Computed values

ordered Ba0.5Sr1.5Cu (space group C2/m, monoclinic), substitutional palladium on the copper site (Pd_Cu) (site 2 of 2), 1 in 12 by DFT (PBEsol) -> electronic density of states near the Fermi level (within about 0.4 eV) 0.863 states/eV per atom
WTiV2O8 (space group Cmmm), Ta substituting for V, 1 in 4 by hybrid DFT (HSE06) -> electronic density of states near the Fermi level (within about 0.4 eV) 0.009 states/eV per atom, total spin magnetic moment of the cell 6 Bohr magnetons, maximum atom-resolved spin moment 1.640 Bohr magnetons
TaRhCu2 (space group I-4m2, tetragonal), neutral copper vacancy (V_Cu) (site 2 of 2), 36-atom cell by DFT (r2SCAN) -> electronic density of states near the Fermi level (within about 0.4 eV) 0.525 states/eV per atom
Hf2TiSe4Te2, neutral Te vacancy (next to 1 Hf and 2 Ti) in a sheet, 27-atom cell by DFT (PBEsol) -> electronic density of states near the Fermi level (within about 0.4 eV) 0.423 states/eV per atom